Relaxed structures from a DFT study of Ta(NtBu)(NEt2)3 adsorbed on a free monolayer of h-BN

They can include metastable forms and reference structures, such as a clean host or a free molecule. Learned potentials proposed many of the starting structures, and made any amorphous part.

A slab (B25C16H39N29Ta), relaxed in r2SCAN+rVV10 with the first atom held:
110
Lattice="12.5026 0 0 -6.2513 10.8276 0 0 0 24" pbc="T T F"
B 0 1.444 5.028
N 8.752 0.723 5.019
N 11.253 0.722 5.012
B 7.503 1.445 5.039
B 10.002 1.445 5.012
N 0.001 2.887 5.015
N 7.502 2.889 5.021
N 10.003 2.888 5.001
B -1.251 3.61 5.005
B 6.251 3.61 5.04
B 8.753 3.609 5.012
N -1.25 5.054 5.011
N 6.251 5.054 5.041
N 8.752 5.054 5.019
B -2.5 5.775 5.033
B 7.502 5.775 5.04
N 3.751 9.384 5.028
N 6.252 9.384 5.031
B 2.5 10.108 5.039
B 5.002 10.106 5.02
N 1.25 0.722 5.062
N 3.751 0.723 5.095
N 6.252 0.723 5.074
B 2.501 1.444 5.079
B 5.002 1.445 5.078
N 2.501 2.888 5.073
N 5.001 2.888 5.057
B 1.25 3.609 5.053
B 3.751 3.609 5.074
N 1.25 5.053 5.075
N 3.751 5.053 5.083
B -0.001 5.775 5.057
B 2.501 5.775 5.086
B 5.002 5.775 5.066
N -2.5 7.219 5.072
N 0 7.219 5.084
N 2.501 7.219 5.085
N 5.001 7.219 5.065
N 7.502 7.219 5.058
B -3.751 7.941 5.074
B -1.25 7.941 5.087
B 1.251 7.941 5.085
B 3.751 7.941 5.06
B 6.252 7.941 5.051
N -3.751 9.384 5.088
N -1.25 9.385 5.102
N 1.251 9.385 5.074
B -5.001 10.106 5.061
B -2.5 10.107 5.098
B 0.001 10.107 5.087
H -0.552 3.91 7.437
H 2.89 10.169 7.548
H 6.543 2.485 7.589
H 7.824 4.71 7.578
H 5.603 10.673 7.682
H 4.846 9.079 7.783
H -2.205 4.232 7.929
H -0.883 6.297 8.002
H 0.857 1.594 8.145
H 1.45 3.255 8.05
C -1.178 4.18 8.296
C 5.426 9.819 8.339
H 7.918 0.275 8.394
H 5.19 3.327 8.372
H 6.479 5.511 8.414
H 1.13 8.703 8.506
C 2.477 10.387 8.542
C 6.12 2.779 8.551
C 7.4 4.937 8.558
H 6.388 9.366 8.588
C 1.231 2.434 8.736
C -0.749 5.557 8.796
H 5.887 1.872 9.114
H 0.304 5.58 9.087
H 8.117 5.555 9.103
C 1.928 9.097 9.141
H 2.174 2.137 9.202
H 2.694 8.323 9.221
N -1.124 3.119 9.296
C 7.129 3.637 9.325
N 9.736 0.217 9.364
N 8.356 2.906 9.459
C 4.699 10.266 9.6
H -1.347 5.865 9.656
C 0.218 2.844 9.803
Ta 9.831 2.082 10.029
H 1.518 9.276 10.138
H 11.637 0.054 10.203
H 4.477 9.391 10.228
H 0.607 3.716 10.35
H 0.144 2.048 10.554
H 5.601 4.486 10.628
C 6.559 3.964 10.712
H 6.408 3.043 11.279
H 7.252 4.599 11.267
H 9.655 4.676 11.353
N 9.914 2.021 12.044
H -1.247 4.424 12.055
H 3.875 10.771 12.122
H 7.678 0.409 12.254
C -2.313 4.47 12.285
C 9.751 0.755 12.752
C 9.711 3.173 12.913
H -2.489 5.309 12.962
C 8.31 0.437 13.145
H 8.652 3.282 13.19
H 2 10.294 13.642
H 10.383 0.767 13.653
H 7.904 1.186 13.826
H 10.259 3.003 13.852

A slab (B25C16H39N29Ta), relaxed in r2SCAN+rVV10 with the first atom held:
110
Lattice="12.5026 0 0 -6.2513 10.8276 0 0 0 24" pbc="T T F"
B 0 1.444 5.028
N 1.251 0.723 5.028
N 8.752 0.723 5.027
N 11.253 0.722 5.024
B 7.503 1.445 5.049
B 10.003 1.444 5.029
N 0 2.888 5.035
N 10.002 2.888 5.021
B -1.251 3.61 5.035
B 8.752 3.61 5.037
N 8.751 5.054 5.042
N 3.751 9.384 5.047
N 6.251 9.384 5.03
B -5.001 10.107 5.042
B 2.501 10.107 5.041
B 5.001 10.107 5.034
N 3.751 0.723 5.087
N 6.251 0.723 5.066
B 2.5 1.444 5.066
B 5.001 1.444 5.086
N 2.5 2.888 5.085
N 5.001 2.888 5.099
N 7.501 2.888 5.057
B 1.25 3.61 5.071
B 3.75 3.61 5.101
B 6.252 3.61 5.083
N -1.251 5.053 5.056
N 1.249 5.053 5.089
N 3.75 5.054 5.104
N 6.251 5.053 5.086
B -2.501 5.774 5.063
B -0.001 5.774 5.084
B 2.5 5.775 5.096
B 5.001 5.775 5.092
B 7.502 5.775 5.069
N -2.501 7.219 5.089
N 0 7.219 5.096
N 2.5 7.219 5.082
N 5.001 7.219 5.073
N 7.501 7.219 5.073
B -3.751 7.94 5.081
B -1.251 7.94 5.096
B 1.25 7.941 5.079
B 3.751 7.941 5.066
B 6.251 7.941 5.06
N -3.751 9.385 5.078
N -1.25 9.385 5.097
N 1.25 9.385 5.054
B -2.501 10.107 5.089
B 0 10.107 5.071
H -5.902 10.435 7.421
H 7.583 0.264 7.531
H 9.578 3.972 7.52
H -0.385 3.655 7.629
H 2.753 8.808 7.737
H 0.997 8.876 7.911
H 2.492 0.689 8.023
H 0.099 1.241 8.009
H 6.751 8.296 7.992
H 4.988 8.248 8.076
C 0.403 0.238 8.317
H 7.993 1.792 8.293
H -2.726 5.546 8.316
H 5.565 1.397 8.425
C 1.929 8.662 8.438
C 7.631 0.783 8.497
C 9.63 4.475 8.485
H -0.219 5.207 8.47
C -0.392 4.136 8.609
H 1.908 7.612 8.738
C 5.903 8.18 8.67
C 1.849 0.273 8.804
H 8.676 4.33 8.998
H -4.023 10.104 9.039
C 6.23 0.845 9.094
H 5.962 7.178 9.101
H 0.432 3.722 9.196
H -0.453 10.678 9.233
C -1.729 3.88 9.315
N 5.686 10.602 9.303
N 8.617 0.139 9.356
N 10.566 2.465 9.44
H 1.947 0.895 9.696
C 2.1 9.561 9.658
C 5.914 9.237 9.771
Ta 10.371 0.79 10.02
H 6.242 1.35 10.062
H 2.937 9.18 10.263
H 6.865 9.176 10.32
H 1.217 9.47 10.306
H 5.143 8.995 10.513
H -1.596 5.618 10.623
C -1.711 4.533 10.703
H 9.86 4.318 11.23
H 0.197 1.972 11.327
H -0.883 4.141 11.297
H 0.585 0.403 12.038
N 10.35 0.708 12.036
H 2.262 10.543 12.141
H 7.991 2.152 12.18
C 0.215 1.405 12.262
C 9.114 0.396 12.749
C 11.339 1.347 12.896
H 0.921 1.896 12.935
C 8.264 1.618 13.093
H 11.028 2.367 13.167
H 7.347 1.319 13.606
H 8.8 2.311 13.744
H 3.112 10.678 13.671
H 11.4 0.783 13.839

A slab (B25C16H39N29Ta), relaxed in r2SCAN+rVV10 with the first atom held:
110
Lattice="12.5026 0 0 -6.2513 10.8276 0 0 0 24" pbc="T T F"
B 0 1.444 5.028
N 1.25 0.722 5.015
N 8.751 0.723 5.049
N 11.252 0.722 5.03
B 2.499 1.444 5.045
B 10.002 1.444 5.04
N 0 2.888 5.032
N 10.002 2.888 5.043
B -1.25 3.61 5.045
B 1.25 3.61 5.046
N 3.75 9.385 5.035
N 6.251 9.384 5.049
B -5.001 10.107 5.049
B 5.001 10.107 5.035
N 3.751 0.723 5.07
N 6.251 0.723 5.102
B 5.001 1.444 5.093
B 7.502 1.445 5.083
N 2.5 2.888 5.056
N 5.001 2.888 5.098
N 7.502 2.888 5.094
B 3.75 3.61 5.082
B 6.251 3.61 5.104
B 8.752 3.61 5.078
N -1.25 5.053 5.069
N 1.25 5.054 5.058
N 3.751 5.053 5.088
N 6.251 5.054 5.108
N 8.752 5.053 5.098
B -2.5 5.775 5.099
B 0 5.775 5.079
B 2.5 5.775 5.077
B 5.001 5.776 5.091
B 7.502 5.775 5.108
N -2.501 7.219 5.122
N 0 7.219 5.107
N 2.501 7.219 5.081
N 5.001 7.219 5.068
N 7.501 7.22 5.104
B -3.751 7.941 5.108
B -1.25 7.94 5.118
B 1.25 7.941 5.094
B 3.751 7.941 5.059
B 6.251 7.941 5.073
N -3.751 9.386 5.083
N -1.251 9.385 5.117
N 1.25 9.385 5.093
B -2.501 10.107 5.09
B 0 10.107 5.106
B 2.5 10.107 5.055
H 2.37 0.518 7.511
H 3.389 10.541 7.509
H 10.206 3.713 7.599
H 0.226 4.163 7.56
H 5.417 8.802 7.706
H 3.724 8.313 7.837
H 1.487 1.975 7.928
H 3.908 2.376 8.049
H -3.144 9.383 8.154
H 7.331 0.062 8.341
C 2.128 1.193 8.341
H -4.795 8.771 8.287
H 9.491 1.246 8.352
H -2.529 5.299 8.362
H -0.032 5.729 8.352
C 4.669 8.379 8.379
C 9.479 0.164 8.497
C 0.133 4.661 8.526
C -2.339 4.239 8.554
H 4.972 7.363 8.642
C 3.421 1.819 8.854
C -3.906 9.046 8.86
C 1.865 10.555 9.023
H 9.329 3.834 9.131
H 1.074 4.535 9.066
H 1.786 9.469 9.104
H 4.132 1.068 9.206
N 1.352 0.479 9.348
C -1.024 4.043 9.32
H -3.523 8.152 9.356
N 4.342 10.664 9.377
N -0.781 2.638 9.48
C 4.535 9.238 9.63
H 3.22 2.509 9.676
C -4.237 10.123 9.891
H 7.925 0.159 10.008
Ta -0.448 0.986 10.064
H 5.446 9.121 10.239
H 3.721 8.847 10.258
H -3.315 10.409 10.42
H -1.353 5.786 10.585
C -1.131 4.72 10.692
H -4.886 9.694 10.665
H -0.195 4.616 11.243
H -1.927 4.254 11.277
H 1.361 2.836 11.385
N -0.459 0.891 12.078
H 2.225 1.492 12.138
H 4.409 10.153 12.156
H 9.339 1.439 12.26
C 1.543 2.322 12.334
C 10.996 0.156 12.782
C 0.244 1.827 12.945
H 2.036 3.029 13.004
C 9.783 1.004 13.158
H -0.387 2.693 13.193
H 9.026 0.395 13.658
H 5.174 10.534 13.691
H 10.054 1.817 13.832
H 0.465 1.323 13.899
